Calculated properties

## Sn₂S₃Te (#166)
GGA-PBEsol results
lattice parameter a: 7.727 Å
c-axis lattice parameter: 17.77 Å

## Hf₂Mn (#227), magnesium substitutional on manganese (MgMn), 1-in-8 replacement
GGA-PBE results
remark: doubtful: it includes the strain energy of another functional's geometry
ΔE_sub: 1.63 eV

## HfTiC (Cmmm), V substituting for Ti, 1 in 8
GGA-PBEsol results
near-Fermi-level density of states (DOS, window half-width ≈ 0.4 eV): 0.590 states/eV per atom

## CdZn5O6 (R3), neutral O vacancy (site 2 of 4), 24-atom cell
HSE06@PBE results
calculated largest energy gap near the Fermi level: 1.756 eV
calculated energy separation between the highest filled and lowest empty states: 1.756 eV

## S-MgCuAl₂, (001) surface, 14.1 Å thick film
PET-MAD-S 1.6 (machine-learned potential) results
surface energy σ: 1.55 J/m²

## PtAg₃ (#221), neutral platinum-on-silver antisite defect (PtAg), supercell of 32 atoms, under silver-rich conditions
MACE-MPA-0 (machine-learned potential) results
ΔEf: 0.14 eV

## HZO (#4), (001) surface, 15.6 Å thick film
GGA-PBE results
CBM depth below vacuum: 1.01 eV

## CaCu5 (P6/mmm), Zr substituting for Ca, 1 in 6
GGA-PBE results
near-Fermi-level density of states (DOS, window half-width ≈ 0.4 eV): 0.430 states/eV per atom